Calculated properties

OH-terminated α-cristobalite SiO2(101) with 4.9 single Si-OH groups per nm², band of the O-H stretch of hydrogen-bonded OH bonded to Si (one mode per cell) at the reacting site before the step O-MoCl4* + BEt3 → O-MoEtCl3* + BEt2Cl (earlier: MoCl5 binds at O-H and loses Cl as HCl), 1.6 nm² per periodic cell
functional: r2SCAN+rVV10
remark: such values missed their lab check in r2SCAN+rVV10
harmonic wavenumber: 3634 cm-1
harmonic wavenumber with D in place of H: 2649 cm-1

beta-Ga2O3 (C2/m), Fe on Ga's site next to Hf on Ga's site, charge +1, spin 5/2, on the Ga site with 6 O at a mean 2.00 Å and the Ga site with 6 O at a mean 2.00 Å, about C1 symmetry, nucleus: Fe with 6 O at 1.92 to 2.18 Å, part of the defect and with the most spin
functional: HSE06
remark: transition-metal guests' couplings missed their lab check; the orbital term is left out, and may be large
principal ⁵⁷Fe hyperfine value (smallest in size): -20.8 MHz
principal ⁵⁷Fe hyperfine value (middle in size): -21.0 MHz
principal ⁵⁷Fe hyperfine value (largest in size): -21.0 MHz
core-polarization part of the isotropic ⁵⁷Fe hyperfine coupling: -30.0 MHz

CH3CH(CH3)OH(ads) → CH3CH(CH2)OH(ads) + H(ads) on MeCp-covered Ir(111) (1.9 MeCp/nm²), slab cell with a surface area of 1.61 nm²
functional: rev-vdW-DF2
remark: this method missed its lab check on clean surfaces' barriers; it binds differently on the clean surface; the clean surface's cell may differ in width
energy of the transition state less that on the clean surface, both relative to the gas: 0.34 eV

monoclinic HfO2 (P21/c), Ti on Hf's site next to Zr on Hf's site, charge -2, spin 1, about C1 symmetry, nucleus: O with 3 Hf at 2.10 to 2.19 Å and 1 Ti at 2.25 Å, 2.25 Å from the atom with the most spin
functional: r2SCAN on HSE06 geometries
remark: the sign means little, as η is near 1
quadrupole coupling eQVzz/h of ¹⁷O: -0.55 MHz

Al3Ir (P63/mmc), free-standing 1.6 nm diameter [2-1-10] nanowire, 56 atoms per repeat, as Al42Ir14
functional: RPBE on rescaled r2SCAN geometries
remark: not checked against measurements; partly reconstructed from the ideal cut
excess energy over the bulk crystal (0 K): 0.320 eV/atom
excess energy per nominal surface area (0 K): 1.31 J/m²

NiAl(110) with 4.3 Br per square nanometre adsorbed on its terrace, etch step *NiBr + *Br → NiBr2(g) (the Ni is an adatom, and takes Br from the terrace), 0.92 nm² slab cell
functional: RPBE//r2SCAN+rVV10
remark: not checked against measurements; a structure isn't fully relaxed; the open-shell product is less sure
desorption energy of the gaseous product: 1.67 eV

monoclinic zirconia (P21/c), complex of C replacing O and La replacing Zr (C(O)–La(Zr)), ground-state structure at each charge state q
functional: DD-r2SCAN
remark: not checked against measurements
lowest principal value of the elastic dipole (positive if it expands the crystal) (charge +3, Fermi level at the valence band top): 2.1 eV
middle principal value of the elastic dipole (positive if it expands the crystal) (charge +3, Fermi level at the valence band top): 24.8 eV
highest principal value of the elastic dipole (positive if it expands the crystal) (charge +3, Fermi level at the valence band top): 28.2 eV

Ru growth on Ru(10-15) by thermal ALD with sequential pulses of Ru(DMPD)(EtCp) (DER) and O3, doses: 10 Pa for 2 s then 100 Pa for 10 s, with 5 s purges, dmpd: 2,4-dimethylpentadienyl
functional: a mean-field microkinetic model on rev-vdW-DF2 (worse than guessing on published processes)
remark: this model missed its lab check; every site acts as a step edge in the model; the precursor already loosens a ligand as it lands; the model has no sink for the precursor's carbon, so any that stays limits growth; saturation is unsure, as dense layers rebuild the surface; self-limited growth
net Ru growth per cycle (200 °C): 1.5 atoms/nm²
net Ru growth per cycle (300 °C): 1.8 atoms/nm²
net Ru growth per cycle (400 °C): 1.8 atoms/nm²

dissociation of adsorbed H2 into 2 adsorbed H on Si-terminated tetragonal WSi2(112) precovered with Cl at 9.6 atoms/nm², slab cell with a surface area of 1.24 nm²
functional: RPBE//rev-vdW-DF2
remark: the surface itself rearranges; the layer rearranges into a lower form than its reference; the barrier may be far too high, as the path may not begin at the reactant's lowest pose; the saddle has no imaginary mode on a rigid slab; counts from the reactant's rearranged layer; the search may have missed a lower arrangement of the layer; may include a further rebuilding of the surface; DFT didn't follow the whole path
reverse activation barrier from the separately adsorbed products: 0.88 eV

Si(100)-(2×1), with one H on each dimer atom, etch step F2(g) → F (on a further Si) + F (on its neighbour Si), with the surface's Si-Si and Si-Si parted, and Si-Si formed (the first reaction of F2 near the Si-Si back bond of (*Si)2(*SiH)SiH), 1.18 nm² cell
functional: r2SCAN+rVV10
remark: not checked against measurements
reaction energy (from the separated reactants to the product): -6.03 eV

wurtzite aluminum nitride, Re replacing Al (Re(Al)), total magnetization (μB): 4 for q = 0, 5 for q = -1, metastable minimum for q = 0
functional: HSE06
remark: such energies were too low in their lab check
vertical emission energy if radiative (electron capture at charge 0): 0.71 eV
vertical photoionization energy (electron release from charge -1): 2.50 eV
vertical emission energy if radiative (hole capture at charge -1): 3.09 eV
vertical photoionization energy (hole release from charge 0): 4.89 eV

a single Cr adatom on 4H-SiC(0001), with one H on each top Si atom
functional: rev-vdW-DF2
remark: the same calculation in r2SCAN+rVV10 missed its lab check on barriers
hopping diffusion barrier in the easiest direction: 0.030 eV

initially adsorbate-free TiN(100) slab with H added at an areal density of 8.4 nm⁻², recoil ejection of TiH from the surface, centre-of-mass kick of 8.8 eV on TiH along the outward normal, anchored by 4 Ti-N and 1 Ti-H bonds, Ti lying 2.78 Å under the highest atom, 0.71 nm² cell, 0 K, one trajectory
functional: r2SCAN molecular dynamics
gain in potential energy (at 8.8 fs): 0.87 eV
gain in potential energy (at 19.1 fs): 2.44 eV
gain in potential energy (at 29.49 fs): 4.02 eV
gain in potential energy (at 42.99 fs): 5.52 eV
gain in potential energy (at 60.99 fs): 6.36 eV
gain in potential energy (at 81.99 fs): 7.09 eV

a Ga vacancy near the interface of pseudomorphic In0.5Ga0.5As on InP(001), 8.1 Å into the In0.5Ga0.5As from interface 1, at a site bonded to 4 As
functional: HSE06
remark: one site in one model; a broken-symmetry spin state; this method missed its lab check
effective correlation energy U (charge -2): 0.32 eV

RhSi (rhodium silicide) (Pnma), S hopping between interstitial positions, migration through the Si site with S kicking out its occupant, in the [010] direction of maximum diffusivity, 1 bar S2 atmosphere, extrapolated from infinite dilution without compound formation
functional: r2SCAN + harmonic transition-state theory
remark: not checked against measurements
log10 of the permeability in atoms/(m s) (100 °C): -42.5
log10 of the permeability in atoms/(m s) (400 °C): -15.8
log10 of the permeability in atoms/(m s) (800 °C): -3.4

bilayer of GaSe-type GaInSe2 (Se-In-Ga-Se from the bottom) on ZrSe2 in AbC AccA stacking, registry given bottom first, anions in caps, strained to a shared lattice constant a
functional: rev-vdW-DF2
remark: not checked against measurements
electrostatic potential step (vacuum above minus below): 296.8 mV
interlayer shear mode of rigid layers: 14.1 cm-1
interlayer breathing mode of rigid layers: 28.9 cm-1